Calculated properties

Ga in place of one N atom 4.3 Å below the TiN(100) surface by RPBE on rescaled rev-vdW-DF2 geometries (remark: the same calculation in rev-vdW-DF2 missed its lab check on pure metals) → substitution energy of Ga for N, Ga from gaseous GaH3 minus 3/2 H2, N returned to gaseous NH3 minus 3/2 H2 4.86 eV
one ruthenium atom incorporated substitutionally on the silicon sublattice of TiSi2 (C54 phase) 2.8 Å below the Si/Ti-terminated (131) surface, Ru relaxes to an off-site position, axes chosen so that a < b < c by rev-vdW-DF2 (remark: this method missed its lab check on pure metals) → ΔE_sub (Ru from Ru(s), Si to Si(s)) 0.84 eV, ΔE_seg (this site minus the equivalent site at 4.6 Å depth) -0.57 eV